Calculated properties

Experimentally, SnSe (Pnma) has a work function of 3.9 eV. Within DFT-PBEsol, the (110) surface plane of rock salt SnSe (10.5 Å thick) (remark: doubtful) is found to have a work function of 4.14 eV.
The (10-10) surface plane of hexagonal close-packed Ir (7.1 Å thick) was studied in WC (remark: doubtful: it includes the strain energy of another functional's geometry), where its surface energy equals 2.59 J/m2.
Within MACE-MPA-0 (machine-learned potential), ordered AlP0.25As0.75 (Cm, monoclinic) is found to have a shear modulus (Hill average) of 37.10 GPa and a Young's modulus (Hill average) of 97.54 GPa.
Within B3LYP, the (10-10) surface plane of NaBaP (sodium barium phosphide) (P-62m, hexagonal) (20.4 Å thick) is found to have a calculated band gap of 1.43 eV.
Within DFT (LDA), the (100) surface plane of Ca4Bi2O (calcium bismuth oxide) (I4/mmm, tetragonal) (4.7 Å thick) is found to have an electron affinity of 2.09 eV.
Within DFT-PBE, neutral antisite phosphorus on the niobium sublattice (P(Nb)) (site 1 of 3) in Nb3TaAsP3 (Cm, monoclinic) (24-atom simulation cell) is found to have a density of states within about 0.4 eV of the Fermi level of 0.394 states/eV per atom.
Within revTPSS, neutral antisite phosphorus on the silicon sublattice (P(Si)) in Si3P4 (I-43d, cubic) (28-atom simulation cell, Si-rich chemical potentials) (remark: doubtful: it includes the strain energy of another functional's geometry) is found to have a defect formation energy of 0.71 eV.
A neutral sulfur vacancy (V(S)) (site 2 of 8) in SnHfNb2S8 (tin hafnium niobium sulfide) (P3m1, trigonal) (48-atom cell, μ_i = μ_i(pure element)) was studied in PBE+D3(BJ), where its defect formation energy equals 4.01 eV.
Phosphorus substituting for oxygen (P(O)) (next to 2 Nb and 1 Ta) in TaNbO5 (tantalum niobium oxide) (Pmn2_1, orthorhombic) (1 of 20 replaced) was studied in PW91 (remark: doubtful: it includes the strain energy of another functional's geometry), where its substitution energy equals 6.51 eV.
The (110) surface plane of TiSnS4 (titanium tin sulfide) (Imma, orthorhombic) (5.1 Å thick) was studied in DFT-r2SCAN, where its electron affinity equals 5.16 eV.
A neutral phosphorus vacancy (V(P)) (8-fold site) in Sr3P4 (strontium phosphide) (P1, triclinic) (28-atom simulation cell) was studied in DFT-PBEsol, where its calculated widest gap near the Fermi level equals 0.579 eV and its calculated gap between filled and empty levels equals 0.000 eV.
Within PBEsol+D3(BJ), Janus SnSSe (P3m1, trigonal) is found to have a hole mass (harmonic mean over directions) of 0.634 m_e.